First-principles data

Mn2Fe5Al (P4/mmm) by r2SCAN -> V/N 12 Å3/atom